At the DFT (r2SCAN) level, scheelite-type lutetium vanadate (101) in I41/a (9.0 Å thick layer) shows a surface energy γ of 1.1 J/m2.

At the DFT (r2SCAN) level, the point defect In_As (q = 0) (site 1 of 4) in InGa6As7 in I-4m2 (supercell of 28 atoms) shows an average displacement of first-nearest-neighbor atoms away from the defect site of 0.136 Å and a greatest distance moved by any host atom of 0.144 Å.

According to rVV10, a sheet of RhClI2 in C2/m (thickness 1 layer) has a formation enthalpy of -0.6 eV/atom.

At the MACE-MPA-0 (machine-learned potential) level, RuPtO4 (010) in P21/c (4.5 Å thick layer) shows a surface energy γ of 1.2 J/m2.

According to DFT (PBEsol), CaYS2 (11-20) in P63/mmc (5.8 Å thick layer) has a surface energy γ of 1.1 J/m2.

At the DFT (PBEsol) level, Y4P4TeSe3 in Cm shows a volume of 21 Å³ per atom.

According to vdW-DF-C09, Sc5Pt4Ga (110) in P4/mmm (7.0 Å thick layer) (remark: doubtful) has an electronic DOS in a window of about ±0.2 eV centered on the Fermi energy of 0.622 states/eV per atom.

According to DFT (r2SCAN), a neutral Mo vacancy (site 1 of 2) in a sheet of MoReS4 (36-atom cell) (remark: doubtful: a missing or small moment may come from starting with too little spin, or none) has an E_vac − E_F of 5.0 eV.

At the DFT (r2SCAN) level, V2CuPtPd12 in I4/mmm shows an a of 7.803 Å, a lattice constant c of 7.591 Å, a mass per unit volume of 11.77 g/cc, a mean nearest-neighbour (NN) spacing of 2.674 Å and an average distance from V to its 12 nearest neighbors of 2.711 Å.

According to SevenNet-0 (machine-learned potential), Mn4AlSnC2 (11-20) in P-6m2 (7.3 Å thick layer) (remark: not the ground state) has a surface energy γ of 1.6 J/m2.

At the hybrid DFT (HSE06) level, GaAl4PAs4 (100) in Imm2 (6.0 Å thick layer) shows an ionization potential (IP) of 5.9 eV.

According to rVV10, a sheet of ScBr2I in C2/m (thickness of 2 layers) has an ionization potential (IP) of 6.8 eV.